[r2SCAN + SOC] wurtzite beryllium sulphide, hole transport: S (600 K, doping 1e+18 cm⁻³) = 638 uV/K, S (600 K, doping 1e+19 cm⁻³) = 441 uV/K, S (600 K, doping 1e+20 cm⁻³) = 252 uV/K, S (600 K, doping 1e+21 cm⁻³) = 102 uV/K
[r2SCAN + SOC] LaBi₅O₉ (Cm) (remark: The undoped crystal's own electrons and holes change the coefficient by 10 μV/K or more up to 10¹⁸ per cm³ at 900 K, and the second set's often at heavier doping and lower temperature too. Those values hang on the gap, and on giving electrons and holes the same relaxation time. r2SCAN usually makes a gap too narrow. HSE06 gives these bands a gap of 2.06 eV): Seebeck coefficient along the most conductive principal axis at 900 K without doping = -292 uV/K, Seebeck coeff. (intrinsic, 2nd most conductive direction, 900 K) = -848 uV/K, S (undoped, third-best conducting axis, 900 K) = -760 uV/K
[r2SCAN + SOC] X1-lanthanum oxyorthosilicate, hole transport: largest ratio of power factor to scattering time at 300 K = 4.6 ×10¹⁰ W/(m K² s), largest ratio of power factor to scattering time at 600 K = 6.7 ×10¹⁰ W/(m K² s), largest ratio of power factor to scattering time at 900 K = 7.5 ×10¹⁰ W/(m K² s)
[r2SCAN] Sr₆BiAl(BO₃)₆ (R-3), T = 300 K: median free path of the heat carriers = 21 nm, thermal-conductivity-weighted median phonon group velocity = 2.7 km s⁻¹, median relaxation time of heat-carrying phonons = 5.7 ps
[r2SCAN] SrZr₄(AsO₄)₆ (R-3): frequency of the most intense IR-active phonon = 796 cm^-1, intensity of the strongest infrared line = 8768 km/mol, sum of infrared (IR) band intensities = 34533 km/mol, highest polar LO phonon frequency = 1024 cm^-1
[r2SCAN] Na4Hf2Ge3O12 (R-3c): Na-projected mean phonon frequency = 154 cm^-1, Hf-projected mean phonon frequency = 163 cm^-1, Ge-projected mean phonon frequency = 312 cm^-1, O-projected mean phonon frequency = 436 cm^-1
[PBEsol + SOC] BiNiSe (P2₁3): superconducting Tc (mu* = 0.10) = 0.11 K, superconducting Tc (mu* = 0.16) = 0.00 K
[r2SCAN] AgZnAsS₃ (Cc) (remark: signs depend on the cell's orientation): second-order NLO tensor element d33 = -23.0 pm/V, second-order NLO tensor element d12 = -22.7 pm/V, second-order NLO tensor element d11 = 18.3 pm/V, second-order NLO tensor element d31 = 7.98 pm/V, second-order NLO tensor element d13 = 2.00 pm/V, second-order NLO tensor element d32 = -0.81 pm/V
[r2SCAN+U+rVV10 and HSE06] γ-ferric oxyhydroxide (Cmc2₁): highest thickness-shear piezoelectric coupling K² = 8.7 %, largest effective transverse piezoelectric coefficient of a clamped film = 0.66 C m⁻², highest piezoelectric harvester figure of merit = 4.4 GPa
[r2SCAN] BaSrZn₂O₂Te₂ (P3m1): stiffness matrix element C11 = 94.0 GPa, stiffness matrix element C12 = 43.6 GPa, stiffness matrix element C13 = 26.3 GPa, stiffness matrix element C33 = 72.9 GPa, stiffness matrix element C44 = 23.0 GPa, stiffness matrix element C14 = -2.2 GPa
[r2SCAN+U and HSE06] CaLaFeTiO₆ (Pc): ε(0) = 44.1
[r2SCAN] Sr2AlSbO6 (Fm-3m) (remark: has imaginary modes): phonon ω_min (imaginary modes negative) = -51 cm^-1, phonon cutoff frequency = 823 cm^-1